Simulation summary

simple cubic Bi in Pm-3m; r2SCAN+rVV10; Im ε_inter at ħω = 0.5 eV 15; Im ε_inter at ħω = 0.75 eV 3.6; Im ε_inter at ħω = 1 eV 1.4; Im ε_inter at ħω = 1.25 eV 0.74; Im ε_inter at ħω = 1.5 eV 0.43; Im ε_inter at ħω = 2 eV 0.19
Mg2Au4GaSn in R-3m; DFT (r2SCAN); tin 5s occupation number per atom 1.8; centroid of the occupied Sn 5s PDOS (EF = 0) -7.48 eV; tin 5p occupation number per atom 3.3; centroid of the occupied Sn 5p PDOS (EF = 0) -3.91 eV
tetragonal ScTiAg4Al2 in P4/mmm, no. 123; DFT (r2SCAN); single-crystal elastic constant C11 193 GPa; single-crystal elastic constant C12 45.0 GPa; single-crystal elastic constant C13 109 GPa; single-crystal elastic constant C33 126 GPa; single-crystal elastic constant C44 75.3 GPa; single-crystal elastic constant C66 11.4 GPa
tetragonal Yb5Sn3 in I4/mcm, no. 140; DFT (r2SCAN); V/N 29.5 A^3/atom
CaScTiPt2 in I-4m2; DFT (r2SCAN); unscreened Drude plasma frequency ħω_p 2.91 eV; energy of the lowest plasmon mode 11.71 eV; solar-weighted absorptance of an optically thick sample 51 %; luminous transmittance T_lum for a 10 nm thin film 34 %; hyperbolic bandwidth 0.00 eV; average imaginary part of the interband relative permittivity (800–2500 nm) 27
monoclinic ZnNbO3F in C2/m, no. 12; DFT (r2SCAN); energy above hull (E_hull) 21 meV atom⁻¹; atomization energy per atom 5.50 eV atom⁻¹; mass per unit volume 4.66 g/cm³
orthorhombic Cs2FeVS4 in Fddd, no. 70; r2SCAN+rVV10 shifted to the HSE06 gap; calculated optical absorption onset relative to Eg 0.98 eV; direct optical absorption onset E_onset at 10 μm⁻¹ 3.12 eV; α at 589 nm (direct transitions only) 0.00 per μm; ideal solar cell efficiency η (thickness L = 0.5 μm, direct absorption) 5.6 %
tetragonal ZrCo2Pt in P4/mmm, no. 123; DFT (r2SCAN); reflectivity (450 nm) 57 %; reflectivity (550 nm) 61 %; reflectivity (633 nm) 60 %; reflectivity (650 nm) 59 %
orthorhombic Y3CuAu2Cd2In in Amm2, no. 38; DFT (r2SCAN); perceptual lightness L* 79; CIE a* 2; b* coordinate in CIELAB colour space 6; C* 6
trigonal Ca2InGa6 in P-3m1, no. 164; DFT (r2SCAN); ε1 at 633 nm -15; imaginary part of the dielectric function at 633 nm 28
tetragonal BaCuP in I41md, no. 109; DFT (r2SCAN); formation energy from the elements -0.83 eV atom⁻¹
triclinic AgAu3Zn in P-1, no. 2; DFT (r2SCAN); plasma frequency 7.26 eV; Fermi-surface rms average of vF 11.7 ×10⁵ m/s; λ × ρ0 11.3 ×10⁻¹⁶ Ω m²; smallest intraband plasma frequency 6.83 eV; maximum Drude plasma frequency 7.61 eV; product of resistivity and electron mean free path along the most favourable axis 9.88 ×10⁻¹⁶ Ω m²
tetragonal CaBi2S2F4 in I4/mmm, no. 139; DFT (r2SCAN); calculated band gap 2.37 eV
SO2Cl2 in Fdd2; r2SCAN+rVV10; Vzz(S) -7.11 ×10²¹ V/m²; (Vxx − Vyy)/Vzz at the S site 0.43; magnitude of CQ(S) 11.9 MHz; max. NQR freq. (S) 6.15 MHz; Vzz(Cl) 37.9 ×10²¹ V/m²; (Vxx − Vyy)/Vzz at the Cl site 0.08
La2Pd6B in R-3m; DFT (r2SCAN); nearest-neighbour bond length d(Pd–B) 2.20 angstrom; nearest-neighbour bond length d(La–Pd) 2.95 angstrom
monoclinic LiMn(SO4)(OH) in P21/c, no. 14; r2SCAN+U; hydrostatic pressure coefficient of the energy gap 33.4 meV/GPa; calculated band gap volume deformation potential -1.49 eV; calculated rate of change of the minimum vertical gap with the natural logarithm of volume -1.93 eV; logarithmic derivative of the magnetic moment with respect to volume 0.03; modulus of hydrostatic compression 44.7 GPa